Computed values

wurtzite AlN (P63mc), Mg on Al's site next to Zr on Al's site, charge -1, spin 1/2, about Cs symmetry, nucleus: Zr with 5 N at 1.99 to 2.73 Å, part of the defect and with the most spin by r2SCAN on HSE06 geometries (remark: not checked against measurements) => e²qQ/h (⁹¹Zr) -25.3 MHz
ordered Hf0.5Zr0.5O2 (Pc), Al dopant on a Zr site neighboring a W dopant on a Hf site, polar orthorhombic phase, Hf and Zr in alternate (001) planes, charge -2, spin 3/2, about C1 symmetry, nucleus: Zr with 7 O at 2.05 to 2.24 Å, 3.42 Å from the atom with the most spin by HSE06 (remark: not checked against measurements) => e²qQ/h (⁹¹Zr) 17.0 MHz, asymmetry of the EFG tensor 0.80
monoclinic zirconium oxide (P21/c), Ca dopant on a Zr site neighboring a Ta dopant on a Zr site, charge 0, spin 1/2, about C1 symmetry, nucleus: Zr with 7 O at 2.04 to 2.27 Å, 2.13 Å from the atom with the most spin by PBEsol on HSE06 geometries (remark: this charge is never the stable one) => e²qQ/h (⁹¹Zr) -13.5 MHz, Voronoi spin population of the atom -0.013 electrons
baddeleyite-type hafnium dioxide, S dopant on an O site neighboring a Zr dopant on a Hf site, charge +1, spin 1/2, on the O site with 3 Hf at a mean 2.08 Å, about C1 symmetry, nucleus: Zr with 6 O at 2.04 to 2.23 Å and 1 S at 2.89 Å, part of the defect, 2.89 Å from the atom with the most spin by DD-PBE0 on HSE06 geometries (remark: this charge is never the stable one) => e²qQ/h (⁹¹Zr) -50.7 MHz, Voronoi spin population of the atom 0.024 electrons